r2SCAN+D3(BJ) predicts that rhombohedral ordered Ga0.5Al0.5SbS3 [R3m] has a crystal density of 4.148 g/cm3, an average distance from each atom to its closest neighbor of 2.524 Å, a cell parameter a of 3.683 Å, a unit-cell parameter c of 54.46 Å and a mean bond length between the Ga site and its 6 nearest neighbours of 2.531 Å.

r²SCAN gives Sc3RuGa3Ge2 [P-62m] a crystal density of 6.276 g/cm3, an average distance from each atom to its closest neighbor of 2.645 Å, a cell parameter a of 6.660 Å, a unit-cell parameter c of 4.066 Å and a mean bond length between the Ru site and its 9 nearest neighbours of 2.639 Å.

r²SCAN gives Al2C3 [C2/m] a crystal density of 3.298 g/cm3, an average distance from each atom to its closest neighbor of 1.683 Å, a cell parameter a of 4.199 Å, a cell length b of 4.198 Å, a unit-cell parameter c of 5.552 Å and an angle between the a and c axes of the conventional cell of 112.2 deg.

r²SCAN predicts that tetragonal ordered Mg0.25Hg0.25Zn0.5Te [I-42m] has a crystal density of 5.713 g/cm3, an average distance from each atom to its closest neighbor of 2.701 Å, a cell parameter a of 6.276 Å, a unit-cell parameter c of 12.78 Å and a mean bond length at the Te site for 4-fold coordination of 2.736 Å.